Relaxed structures from a DFT study of these cases:
- an O vacancy with added Cl near the interface of orthorhombic HfO2(100) on amorphous SiO2
- an O vacancy near the interface of orthorhombic HfO2(100) on amorphous SiO2

They can include metastable forms and reference structures, such as a clean host or a free molecule. Learned potentials proposed many of the starting structures, and made any amorphous part.

A periodic cell (ClHf50O173Si37, charge -3), relaxed in r2SCAN:
261
Lattice="11.2608 0 0 0.0512 11.2991 0 0 0 25.829" pbc="T T T"
O 9.611 7.951 0.034
O 11.121 10.223 0.002
O 2.85 5.967 0.108
O 6.693 0.982 0.18
O 9.258 1.873 0.22
O 4.89 7.564 0.22
O 4.805 4.061 0.342
O 0.333 6.77 0.285
O 7.213 8.766 0.267
O 2.418 10.879 0.385
Hf 9.067 4.067 0.848
Hf 2.357 1.835 0.958
Hf 1.066 4.979 0.996
Hf 3.517 9.262 1.105
Hf 11.176 8.573 1.171
Hf 5.842 2.746 1.339
Hf 4.56 5.759 1.271
Hf 6.793 10.547 1.323
Hf 10.408 0.647 1.421
Hf 8.13 7.275 1.526
O 10.889 3.562 1.732
O 8.775 10.774 1.707
O 4.174 1.576 1.775
O 6.494 6.109 1.775
O 1.805 8.387 1.83
O 0.931 1.083 2.439
O 7.607 3.29 2.386
O 1.993 3.359 2.437
O 8.994 5.404 2.397
O 5.177 10.027 2.371
O 3.054 5.535 2.562
O 9.856 7.954 2.578
O 10.982 10.215 2.644
O 6.405 0.975 2.737
O 4.076 7.835 2.688
O 7.375 8.975 2.848
O 5.193 4.059 2.925
O 0.611 6.101 2.898
O 2.947 10.654 3.016
O 9.726 1.621 3.113
Hf 4.54 0.471 3.588
Hf 0.196 2.851 3.589
Hf 7.071 5.212 3.576
Hf 2.28 7.265 3.559
Hf 9.193 9.736 3.654
Hf 7.852 1.846 3.994
Hf 3.392 4.051 3.958
Hf 10.04 6.331 3.96
Hf 5.622 8.485 3.959
Hf 1.218 10.845 3.973
O 3.452 1.951 4.435
O 10.245 4.205 4.487
O 5.681 6.448 4.484
O 1.184 8.751 4.464
O 8.031 11.101 4.533
O 0.468 1.298 5.005
O 7.219 3.591 5.05
O 2.687 5.801 5.043
O 9.416 8.153 5.036
O 4.997 10.312 5.021
O 1.644 3.512 5.175
O 8.409 5.78 5.249
O 10.626 10.376 5.222
O 6.1 1.322 5.294
O 3.908 8.056 5.343
O 4.579 4.238 5.709
O 0.08 6.526 5.685
O 6.855 8.805 5.658
O 2.414 11.035 5.724
O 9.052 2.02 5.751
Hf 11.214 8.622 6.199
Hf 6.759 10.875 6.235
Hf 2.293 1.793 6.251
Hf 9.021 4.07 6.269
Hf 4.493 6.293 6.251
Hf 1.276 5.081 6.52
Hf 10.286 0.66 6.568
Hf 5.828 2.912 6.624
Hf 8.017 7.418 6.566
Hf 3.595 9.629 6.656
O 4.114 1.777 7.145
O 10.865 3.858 7.065
O 6.304 6.269 7.141
O 1.772 8.511 7.095
O 8.594 10.798 7.103
O 0.791 1.176 7.56
O 3.052 5.67 7.636
O 9.76 7.976 7.578
O 7.582 3.461 7.728
O 5.349 10.246 7.67
O 8.678 5.701 7.795
O 10.974 10.2 7.806
O 6.484 1.206 7.922
O 1.997 3.384 7.89
O 4.064 8.058 8.066
O 0.664 5.948 8.29
O 7.389 8.57 8.328
O 3.028 10.944 8.322
O 9.721 1.716 8.413
O 5.205 4.02 8.408
Hf 2.105 7.344 8.759
Hf 9.086 9.745 8.788
Hf 4.704 0.719 8.901
Hf 0.17 2.925 8.863
Hf 6.896 5.266 8.909
Hf 1.206 10.92 9.112
Hf 10.138 6.425 9.16
Hf 7.905 1.968 9.311
Hf 3.39 4.172 9.307
Hf 5.578 8.699 9.356
O 10.186 4.268 9.734
O 5.644 6.621 9.76
O 1.622 9.02 9.795
O 8.082 11.219 9.83
O 3.517 2.071 9.919
O 0.626 1.333 10.105
O 9.345 8.188 10.173
O 2.72 5.984 10.295
O 10.622 10.381 10.308
O 5.011 10.546 10.312
O 7.284 3.751 10.401
O 8.343 5.981 10.397
O 6.137 1.538 10.573
O 1.599 3.659 10.597
Hf 11.248 8.49 10.892
O 4.142 8.333 10.968
O 6.926 8.974 11.027
O 4.62 4.322 11.061
O 11.016 6.346 11.115
O 2.264 11.031 11.112
O 9.107 2.199 11.154
Hf 9.072 4.308 11.446
Hf 2.227 1.714 11.459
Hf 4.482 6.441 11.587
Hf 6.781 10.99 11.566
Hf 10.069 0.456 11.719
Hf 1.226 5.293 11.884
Hf 8.203 7.584 11.87
Hf 5.97 3.115 12.025
O 6.418 6.28 12.238
Hf 3.535 9.87 12.185
Cl 1.76 8.034 12.445
O 10.853 3.997 12.522
O 8.475 11.059 12.48
O 0.402 1.58 12.568
O 9.927 8.404 12.71
O 3.595 0.927 12.866
O 3.041 5.699 12.901
O 8.88 5.84 12.989
O 6.206 1.333 13.077
O 5.317 10.386 13.115
O 1.989 3.297 13.25
O 7.601 3.782 13.185
O 10.9 10.707 13.247
Si 0.364 2.921 13.417
O 4.673 7.477 13.508
O 4.626 3.386 13.593
O 7.34 8.168 13.639
Si 4.937 0.583 13.745
Si 6.191 7.075 13.716
O 0.852 5.724 13.9
Si 10.363 9.385 13.95
Si 7.995 5.085 14.134
O 2.804 9.842 14.119
Si 3.251 3.525 14.368
Si 2.34 6.066 14.399
O 6.679 5.866 14.728
O 0.356 8.784 14.797
O 11.101 2.718 14.883
Si 1.946 8.934 15.132
O 9.201 9.541 15.098
O 3.002 4.854 15.255
O 2.521 7.412 15.254
O 4.868 0.721 15.377
O 2.901 2.324 15.423
O 8.927 4.876 15.45
O 0.453 0.305 15.961
Si 11.103 1.766 16.177
Si 4.138 1.835 16.329
O 9.589 7.305 16.448
O 5.061 3.173 16.532
O 9.542 1.577 16.567
Si 9.258 8.895 16.573
Si 9.506 5.721 16.709
O 1.888 9.54 16.666
O 10.903 5.018 17.143
Si 0.632 10.451 17.109
O 0.621 2.598 17.329
O 7.513 3.069 17.283
O 7.832 9.082 17.397
O 10.483 9.65 17.36
Si 6.056 3.571 17.735
O 3.693 1.393 17.833
Si 8.713 2.156 17.817
O 8.647 5.514 18.054
Si 11.124 3.764 18.151
O 6.11 5.139 18.162
O 0.936 11.287 18.474
O 8.072 0.924 18.629
O 9.745 3.063 18.692
Si 7.112 8.852 18.853
O 5.596 2.706 19.023
Si 7.383 5.767 18.988
O 5.49 8.965 19.129
Si 4.267 1.828 19.306
O 7.387 7.336 19.297
O 0.74 4.22 19.4
O 1.312 6.827 19.67
Si 8.444 0.055 19.935
O 7.785 9.912 19.873
Si 0.367 10.896 19.932
O 0.602 9.316 20.004
O 10.068 11.185 20.029
O 4.689 0.486 20.072
O 3.328 2.646 20.363
O 7.52 5.014 20.406
Si 1.195 5.38 20.397
O 3.116 8.655 20.386
Si 1.573 8.175 20.542
Si 4.727 8.716 20.566
O 2.662 5.071 20.962
O 1.003 0.432 21.109
O 7.987 0.876 21.221
O 5.12 4.325 21.17
O 5.237 7.374 21.311
Si 3.612 3.871 21.435
O 0.169 5.497 21.643
O 5.116 9.872 21.637
Si 4.686 0.131 21.66
Si 6.618 4.585 21.68
O 1.05 7.916 22.052
O 7.258 3.226 22.246
O 3.263 0.354 22.318
Si 7.234 1.63 22.403
Si 1.703 0.646 22.543
O 5.724 1.067 22.46
O 6.525 5.732 22.813
Si 0.431 6.604 22.816
Si 5.469 6.97 22.877
O 3.442 3.619 23.024
O 1.434 2.143 23.091
O 4.074 6.616 23.58
O 1.223 10.877 23.637
O 10.334 6.776 23.651
O 6.141 8.175 23.73
O 8.034 1.307 23.761
O 1.617 6.174 23.79
Si 2.533 2.828 24.134
Si 2.817 6.922 24.615
O 3.296 1.676 24.934
O 2.657 8.454 25.072
Si 1.127 11.044 25.235
Si 7.847 1.832 25.264
Si 10.1 6.433 25.255
Si 5.839 8.604 25.254
O 1.88 3.56 25.47
O 10.635 4.788 25.474
O 7.344 3.339 25.565
O 5.161 10.028 25.615
O 0.583 1.226 25.719
O 8.558 5.859 25.73

A periodic cell (ClHf50O173Si37, charge +3), relaxed in r2SCAN:
261
Lattice="11.2608 0 0 0.0512 11.2991 0 0 0 25.829" pbc="T T T"
O 9.659 7.973 0.001
O 11.161 10.236 0.039
O 6.695 1.101 0.133
O 2.868 6.011 0.113
O 4.921 7.663 0.234
O 9.258 1.94 0.324
O 0.351 6.78 0.329
O 7.237 8.858 0.266
O 2.464 10.946 0.345
O 4.841 4.185 0.408
Hf 2.362 1.853 0.985
Hf 9.059 4.12 0.972
Hf 1.093 4.987 1.035
Hf 3.581 9.359 1.15
Hf 11.255 8.598 1.199
Hf 6.799 10.714 1.238
Hf 5.86 2.809 1.336
Hf 4.614 5.907 1.306
Hf 10.407 0.623 1.432
Hf 8.184 7.391 1.403
O 8.744 10.714 1.741
O 4.199 1.615 1.786
O 10.861 3.706 1.857
O 6.553 6.191 1.863
O 1.868 8.442 1.868
O 7.643 3.335 2.422
O 1.996 3.386 2.449
O 5.314 10.066 2.402
O 0.933 1.093 2.455
O 9.877 7.916 2.545
O 3.127 5.572 2.599
O 8.846 5.597 2.576
O 6.443 1.04 2.705
O 4.15 7.874 2.662
O 10.987 10.199 2.671
O 0.691 6.135 2.944
O 5.255 4.045 3.007
O 7.468 8.618 3.003
O 3.01 10.671 2.995
O 9.752 1.625 3.12
Hf 4.597 0.536 3.61
Hf 0.232 2.846 3.632
Hf 7.02 5.107 3.643
Hf 2.407 7.309 3.625
Hf 9.22 9.673 3.705
Hf 7.902 1.819 4.012
Hf 3.398 4.072 4.001
Hf 10.238 6.298 4.021
Hf 5.63 8.564 3.978
Hf 1.248 10.844 3.981
O 3.462 1.973 4.454
O 10.277 4.231 4.521
O 5.78 6.504 4.477
O 1.23 8.755 4.49
O 8.021 11.059 4.509
O 0.492 1.291 5.029
O 7.244 3.565 5.048
O 9.503 8.088 5.044
O 5.018 10.329 5.028
O 2.723 5.812 5.092
O 1.649 3.546 5.216
O 8.41 5.815 5.2
O 10.655 10.35 5.234
O 6.106 1.309 5.28
O 3.899 8.06 5.252
O 4.619 4.252 5.717
O 0.154 6.517 5.728
O 6.883 8.8 5.701
O 2.439 11.048 5.719
O 9.101 2.023 5.756
Hf 2.286 1.807 6.271
Hf 9.045 4.077 6.279
Hf 4.532 6.329 6.27
Hf 0.043 8.61 6.255
Hf 6.782 10.876 6.261
Hf 10.318 0.639 6.59
Hf 5.808 2.881 6.648
Hf 1.336 5.118 6.647
Hf 8.052 7.398 6.582
Hf 3.621 9.648 6.618
O 6.368 6.199 7.107
O 1.885 8.532 7.139
O 8.616 10.792 7.114
O 4.09 1.728 7.198
O 10.876 3.957 7.164
O 0.828 1.134 7.6
O 9.831 7.93 7.622
O 7.588 3.426 7.699
O 3.119 5.656 7.684
O 5.381 10.216 7.692
O 8.714 5.657 7.813
O 10.98 10.174 7.782
O 6.478 1.163 7.913
O 1.971 3.384 7.918
O 4.244 7.952 7.854
O 0.746 6.242 8.347
O 7.455 8.518 8.336
O 9.732 1.71 8.423
O 5.213 3.942 8.417
O 3.054 10.773 8.386
Hf 9.117 9.727 8.79
Hf 0.174 2.871 8.928
Hf 6.888 5.204 8.898
Hf 2.475 7.411 8.86
Hf 4.718 0.649 8.952
Hf 10.144 6.361 9.145
Hf 1.206 10.803 9.121
Hf 7.881 1.929 9.293
Hf 3.396 4.039 9.345
Hf 5.636 8.685 9.31
O 5.652 6.595 9.691
O 1.164 8.738 9.669
O 10.24 4.303 9.792
O 8.095 11.183 9.855
O 3.495 1.954 9.985
O 0.609 1.226 10.135
O 9.482 8.147 10.189
O 2.7 5.836 10.259
O 10.567 10.397 10.263
O 7.271 3.701 10.377
O 8.352 5.944 10.375
O 5.038 10.455 10.365
O 3.862 8.213 10.528
O 6.133 1.47 10.554
O 1.587 3.537 10.618
O 4.634 4.305 11.03
O 11.173 6.504 11
O 6.933 8.913 10.988
O 9.083 2.176 11.128
O 2.215 10.813 11.092
Hf 11.137 8.694 11.271
Hf 4.421 6.394 11.443
Hf 2.179 1.544 11.508
Hf 9.005 4.254 11.476
Hf 6.795 10.964 11.607
Hf 10.029 0.469 11.661
Hf 1.214 5.245 11.847
Hf 8.164 7.494 11.829
Hf 5.906 3.047 12.046
O 6.344 6.308 12.158
Hf 3.611 9.742 12.237
Cl 1.844 7.946 12.391
O 10.827 3.939 12.482
O 8.524 11.017 12.52
O 0.307 1.443 12.651
O 3.588 0.721 12.835
O 11.008 10.214 12.823
O 3.082 5.64 12.875
O 9.842 8.137 12.856
O 8.761 5.771 12.963
O 6.187 1.261 13.055
O 4.617 7.735 13.142
O 5.385 10.313 13.147
O 1.926 3.17 13.249
O 7.459 3.775 13.186
Si 0.292 2.855 13.431
O 4.519 3.231 13.526
Si 6.067 7.165 13.583
O 7.274 8.204 13.564
Si 4.94 0.5 13.778
O 0.855 5.692 13.821
Si 10.369 9.223 13.981
Si 7.814 5.104 14.134
O 2.805 9.773 14.093
Si 3.182 3.389 14.383
Si 2.341 5.979 14.371
O 6.466 5.948 14.614
O 0.396 8.683 14.776
O 10.988 2.682 14.878
Si 1.98 8.857 15.142
O 9.254 9.594 15.086
O 2.946 4.747 15.221
O 2.593 7.342 15.183
O 4.867 0.666 15.386
O 2.872 2.198 15.436
O 8.712 4.947 15.453
O 0.416 0.275 15.929
Si 11.038 1.729 16.193
Si 4.132 1.776 16.364
O 9.527 7.334 16.371
O 5.023 3.141 16.497
O 9.492 1.509 16.604
Si 9.255 8.927 16.59
O 1.907 9.509 16.633
Si 9.426 5.752 16.683
O 10.819 4.995 17.01
Si 0.659 10.437 17.099
O 7.474 3.075 17.239
O 0.575 2.594 17.301
O 10.521 9.62 17.349
O 7.837 9.147 17.392
Si 6.022 3.59 17.697
Si 8.658 2.166 17.823
O 3.714 1.344 17.869
Si 11.07 3.791 18.084
O 6.091 5.168 18.081
O 8.637 5.583 18.068
O 1.013 11.253 18.453
O 7.988 0.984 18.684
O 9.698 3.106 18.651
Si 7.115 8.924 18.862
O 5.551 2.78 19.013
Si 7.327 5.809 18.952
O 7.305 7.379 19.248
O 5.504 9.107 19.159
Si 4.265 1.858 19.33
O 0.704 4.304 19.298
O 1.271 6.906 19.632
O 10.059 0.042 19.94
Si 8.469 0.1 19.943
O 7.873 9.925 19.882
Si 0.385 10.946 19.911
O 0.54 9.365 20.08
O 4.737 0.572 20.161
Si 1.172 5.438 20.309
O 3.283 2.675 20.357
O 7.459 5.061 20.371
O 3.099 8.726 20.356
Si 1.565 8.228 20.525
Si 4.707 8.808 20.561
O 2.644 5.135 20.88
O 1.066 0.46 21.091
O 5.085 4.353 21.201
O 8.044 0.862 21.28
O 5.221 7.447 21.294
Si 3.562 3.928 21.381
O 0.177 5.511 21.597
Si 4.72 0.195 21.735
Si 6.597 4.613 21.655
O 5.052 9.915 21.703
O 1.118 7.915 22.064
O 7.252 3.263 22.227
O 3.307 0.489 22.426
Si 7.284 1.67 22.409
Si 1.719 0.662 22.531
O 5.798 1.059 22.571
O 6.517 5.774 22.798
Si 0.454 6.601 22.76
Si 5.492 7.028 22.832
O 3.33 3.718 22.989
O 1.388 2.118 23.176
O 4.091 6.703 23.584
O 10.367 6.756 23.639
O 1.245 10.876 23.637
O 6.172 8.217 23.728
O 8.136 1.438 23.777
O 1.604 6.166 23.806
Si 2.491 2.898 24.095
Si 2.818 6.92 24.566
O 3.367 1.856 24.985
Si 10.157 6.432 25.216
O 2.621 8.427 25.159
Si 5.859 8.682 25.221
Si 1.134 11.078 25.216
Si 7.901 1.95 25.254
O 1.841 3.597 25.485
O 10.654 4.796 25.53
O 7.394 3.445 25.628
O 5.181 10.107 25.619
O 0.584 1.247 25.753
O 8.618 5.889 25.796

A periodic cell (ClHf50O173Si37, charge +4, net moment 1 μB), relaxed in r2SCAN:
261
Lattice="11.2608 0 0 0.0512 11.2991 0 0 0 25.829" pbc="T T T"
O 2.822 6.008 0.045
O 11.154 10.257 0.047
O 6.71 1.126 0.126
O 4.698 7.804 0.22
O 9.273 1.945 0.321
O 0.361 6.793 0.308
O 7.135 8.837 0.297
O 2.478 10.924 0.306
O 4.85 4.224 0.433
Hf 9.087 4.135 0.963
Hf 1.09 5.022 1.047
Hf 2.347 1.834 1.069
Hf 4.576 5.984 1.231
Hf 11.257 8.595 1.182
Hf 6.818 10.75 1.238
Hf 5.876 2.851 1.333
Hf 3.638 9.519 1.34
Hf 10.41 0.631 1.433
Hf 8.188 7.405 1.379
O 8.756 10.714 1.728
O 4.217 1.597 1.767
O 6.508 6.235 1.841
O 1.932 8.459 1.765
O 10.888 3.705 1.872
O 7.668 3.356 2.424
O 0.952 1.095 2.47
O 2.022 3.386 2.464
O 9.895 7.925 2.546
O 5.364 10.108 2.464
O 3.159 5.59 2.567
O 8.835 5.621 2.573
O 6.475 1.067 2.704
O 4.171 7.922 2.718
O 11.002 10.21 2.674
O 0.706 6.147 2.912
O 7.496 8.617 3.026
O 3.04 10.714 3.018
O 9.771 1.629 3.127
O 5.284 3.993 3.054
Hf 7.017 5.122 3.625
Hf 2.422 7.32 3.615
Hf 4.665 0.588 3.657
Hf 0.24 2.865 3.651
Hf 9.233 9.679 3.704
Hf 7.926 1.847 4.011
Hf 3.428 4.089 3.996
Hf 10.236 6.319 4.011
Hf 5.674 8.569 4.015
Hf 1.247 10.855 4.007
O 3.477 1.992 4.463
O 10.294 4.25 4.521
O 5.8 6.514 4.495
O 1.254 8.765 4.468
O 8.041 11.075 4.517
O 0.506 1.302 5.037
O 9.524 8.102 5.048
O 7.265 3.59 5.054
O 2.745 5.83 5.069
O 5.037 10.352 5.054
O 1.665 3.56 5.219
O 8.433 5.831 5.197
O 10.683 10.358 5.243
O 6.117 1.331 5.272
O 3.923 8.075 5.281
O 4.625 4.265 5.73
O 0.18 6.532 5.706
O 6.909 8.818 5.728
O 2.453 11.056 5.729
O 9.12 2.039 5.761
Hf 2.302 1.821 6.276
Hf 9.061 4.096 6.28
Hf 4.552 6.34 6.279
Hf 0.064 8.614 6.255
Hf 6.808 10.896 6.269
Hf 10.329 0.651 6.598
Hf 5.831 2.909 6.648
Hf 1.348 5.128 6.638
Hf 8.08 7.403 6.585
Hf 3.644 9.659 6.63
O 6.393 6.208 7.113
O 8.636 10.799 7.128
O 4.112 1.739 7.205
O 10.893 3.97 7.169
O 1.896 8.555 7.15
O 0.842 1.142 7.599
O 9.859 7.937 7.626
O 7.609 3.442 7.704
O 3.126 5.665 7.675
O 5.416 10.222 7.719
O 8.746 5.669 7.822
O 10.994 10.179 7.793
O 6.501 1.177 7.9
O 1.989 3.39 7.92
O 4.255 7.96 7.866
O 0.756 6.258 8.338
O 7.489 8.506 8.345
O 9.751 1.727 8.425
O 5.234 3.957 8.418
O 3.078 10.793 8.39
Hf 9.142 9.724 8.8
Hf 4.737 0.669 8.938
Hf 0.191 2.884 8.929
Hf 6.918 5.214 8.902
Hf 2.478 7.413 8.856
Hf 1.222 10.811 9.113
Hf 10.165 6.379 9.166
Hf 7.9 1.933 9.293
Hf 3.417 4.052 9.339
Hf 5.68 8.67 9.296
O 5.67 6.601 9.688
O 1.205 8.75 9.712
O 10.298 4.337 9.83
O 8.114 11.182 9.86
O 3.529 1.966 9.989
O 0.633 1.234 10.127
O 9.511 8.152 10.207
O 2.714 5.845 10.257
O 10.59 10.405 10.28
O 7.286 3.699 10.371
O 8.382 5.946 10.384
O 5.006 10.458 10.401
O 6.152 1.458 10.544
O 3.877 8.212 10.529
O 1.616 3.528 10.616
O 4.648 4.311 11.032
O 11.282 6.57 11.017
O 6.934 8.929 10.977
O 9.098 2.172 11.124
O 2.246 10.834 11.063
Hf 11.153 8.713 11.3
Hf 2.194 1.563 11.5
Hf 9.004 4.251 11.491
Hf 4.442 6.386 11.453
Hf 6.84 10.962 11.611
Hf 10.043 0.471 11.675
Hf 1.215 5.211 11.838
Hf 8.156 7.503 11.857
Hf 5.913 3.036 12.035
Hf 3.73 9.777 12.026
O 6.358 6.306 12.15
O 10.832 3.919 12.486
Cl 1.911 8.132 12.528
O 8.542 11.016 12.539
O 0.333 1.428 12.639
O 3.584 0.685 12.836
O 3.044 5.675 12.846
O 9.846 8.134 12.86
O 11.009 10.212 12.868
O 6.194 1.248 13.047
O 8.763 5.756 12.967
O 4.624 7.717 13.143
O 5.383 10.297 13.138
O 7.46 3.761 13.169
O 1.925 3.16 13.252
Si 0.293 2.832 13.434
O 4.508 3.2 13.502
Si 6.078 7.158 13.593
O 7.292 8.176 13.574
Si 4.949 0.488 13.766
O 0.838 5.702 13.799
Si 10.325 9.22 14.003
Si 7.799 5.09 14.133
O 2.669 9.688 14.076
Si 3.187 3.351 14.383
Si 2.321 5.943 14.361
O 6.436 5.907 14.598
O 0.316 8.611 14.825
O 10.967 2.619 14.864
O 9.223 9.612 15.106
O 2.951 4.718 15.195
O 2.559 7.28 15.229
Si 1.871 8.742 15.223
O 4.854 0.623 15.375
O 2.873 2.162 15.432
O 8.686 4.923 15.451
O 0.418 0.228 15.966
Si 11.026 1.685 16.193
O 9.475 7.325 16.348
Si 4.136 1.742 16.364
O 5.025 3.107 16.482
O 9.485 1.459 16.605
Si 9.208 8.914 16.601
Si 9.401 5.743 16.673
O 1.885 9.47 16.657
O 10.802 4.981 16.962
Si 0.623 10.397 17.142
O 7.476 3.04 17.219
O 0.571 2.569 17.274
O 7.801 9.158 17.401
O 10.494 9.574 17.373
Si 6.03 3.567 17.679
Si 8.656 2.139 17.819
O 3.724 1.305 17.867
Si 11.061 3.778 18.036
O 6.094 5.145 18.052
O 8.64 5.575 18.069
O 1.008 11.152 18.512
O 9.703 3.089 18.625
O 7.989 0.962 18.688
Si 7.317 5.803 18.932
Si 7.087 8.924 18.876
O 5.56 2.76 18.999
O 0.725 4.31 19.216
O 7.243 7.37 19.225
O 5.482 9.153 19.19
Si 4.262 1.859 19.32
O 1.222 6.937 19.617
O 7.872 9.905 19.899
O 10.048 0.045 19.982
Si 8.455 0.087 19.958
Si 0.363 10.914 19.977
O 4.706 0.605 20.213
Si 1.113 5.447 20.249
O 3.267 2.72 20.291
O 7.458 5.051 20.349
O 0.49 9.355 20.298
O 3.064 8.73 20.354
Si 1.553 8.198 20.587
Si 4.67 8.835 20.576
O 2.565 5.155 20.884
O 1.085 0.494 21.086
O 5.051 4.443 21.142
O 8.002 0.864 21.277
Si 3.543 3.97 21.311
O 5.197 7.479 21.298
O 0.046 5.485 21.484
Si 6.572 4.636 21.624
O 4.953 9.935 21.745
Si 4.689 0.223 21.783
O 1.22 7.743 22.13
O 7.166 3.264 22.211
Si 7.261 1.678 22.412
O 3.296 0.591 22.509
Si 1.692 0.69 22.538
O 5.795 1.032 22.632
Si 0.412 6.447 22.726
O 6.523 5.796 22.772
Si 5.462 7.015 22.817
O 3.35 3.685 22.919
O 1.326 2.145 23.184
O 4.061 6.565 23.514
O 1.227 10.898 23.638
O 1.547 5.776 23.691
O 10.381 6.713 23.651
O 8.152 1.486 23.764
O 6.044 8.218 23.766
Si 2.456 2.945 24.015
Si 2.719 6.649 24.387
O 2.276 8.219 24.756
O 3.399 1.944 24.967
Si 7.917 1.974 25.247
Si 10.167 6.441 25.241
Si 5.752 8.738 25.244
Si 1.125 11.088 25.22
O 1.964 3.534 25.502
O 7.412 3.467 25.636
O 10.685 4.789 25.553
O 5.154 10.197 25.674
O 0.612 1.262 25.773
O 8.63 5.894 25.803
O 9.651 7.999 25.825
